First-principles data

Q: What does HSE06 on r2SCAN+rVV10 geometries give for an m-Hf0.5Zr0.5O2 (101) slab in vacuum (P21/c, 8 cation layers) (layered order with Hf and Zr each on every other plane, no surface passivation) (remark: not checked against measurements; the k-mesh can miss a band edge)?
A: The average ionization potential of the two surfaces is 7.01 eV, the electron affinity averaged over both surfaces is 1.48 eV and the calculated bandgap energy (counting any surface states) is 5.5 eV.

Task: estimate the HSE06 on r2SCAN+rVV10 geometries result for a free-standing (001) slab of tetragonal (P42/nmc) HfO2 with 2 cation layers (Miller indices referred to a 3.6 × 3.6 × 5.2 Å cell, clean surface, symmetry-constrained) (remark: this method missed its lab check; keeps its phase only while its symmetry is held; the k-mesh can miss a band edge).
Answer: ionisation energy from the bulk band edge (mean of both faces) 8.37 eV